{"compound": "HfPd6Sb", "space_group": "P4/mmm, no. 123", "method": "DFT (r2SCAN)", "electrons per atom (filled shells, Sb 5p)": 3.2, "band centre from the Fermi level (filled shells, Sb 5p) [eV]": -4.73}
{"compound": "K3Ba2NpO6", "space_group": "C2/m, no. 12", "method": "r2SCAN+U", "electrons per atom (filled shells, K 3p)": 6.0, "band centre from the valence band top (filled shells, K 3p) [eV]": -14.05, "electrons per atom (filled shells, Ba 5p)": 5.9, "band centre from the valence band top (filled shells, Ba 5p) [eV]": -12.04, "electrons per atom (filled shells, Np 6d)": 1.6, "band centre from the valence band top (filled shells, Np 6d) [eV]": -3.41}
{"compound": "Sn6TaOF15", "space_group": "Cc, no. 9", "method": "DFT (r2SCAN)", "electrons per atom (filled shells, Sn 5s)": 1.7, "band centre from the valence band top (filled shells, Sn 5s) [eV]": -3.03, "electrons per atom (filled shells, Sn 5p)": 0.9, "band centre from the valence band top (filled shells, Sn 5p) [eV]": -3.18, "electrons per atom (filled shells, Ta 5d)": 2.1, "band centre from the valence band top (filled shells, Ta 5d) [eV]": -5.38}
{"compound": "RbInH2", "space_group": "Pnma", "method": "DFT (r2SCAN)", "electrons per atom (filled shells, H 1s)": 1.2, "band centre from the valence band top (filled shells, H 1s) [eV]": -3.61}
{"compound": "La2Ir4SbAs3", "space_group": "P-4m2, no. 115", "method": "DFT (r2SCAN)", "electrons per atom (filled shells, La 5d)": 2.2, "band centre from the Fermi level (filled shells, La 5d) [eV]": -2.91, "electrons per atom (filled shells, La 4f)": 0.2, "band centre from the Fermi level (filled shells, La 4f) [eV]": -1.98, "electrons per atom (filled shells, Ir 5d)": 8.0, "band centre from the Fermi level (filled shells, Ir 5d) [eV]": -3.17}
{"compound": "V2Cr4Ge3C3", "space_group": "C2/c, no. 15", "method": "DFT (r2SCAN)", "electrons per atom (filled shells, Ge 4p)": 2.8, "band centre from the Fermi level (filled shells, Ge 4p) [eV]": -3.99, "electrons per atom (filled shells, C 2p)": 3.3, "band centre from the Fermi level (filled shells, C 2p) [eV]": -4.82}
{"compound": "LaGa2Al4", "space_group": "Cmmm", "method": "DFT (r2SCAN)", "electrons per atom (filled shells, Ga 4p)": 2.2, "band centre from the Fermi level (filled shells, Ga 4p) [eV]": -3.36, "electrons per atom (filled shells, Al 3p)": 2.0, "band centre from the Fermi level (filled shells, Al 3p) [eV]": -4.28}
{"compound": "Y4Bi2Sb", "space_group": "I-42d, no. 122", "method": "r2SCAN+rVV10", "electrons per atom (filled shells, Sb 5s)": 1.5, "band centre from the Fermi level (filled shells, Sb 5s) [eV]": -10.00, "electrons per atom (filled shells, Sb 5p)": 3.8, "band centre from the Fermi level (filled shells, Sb 5p) [eV]": -3.21}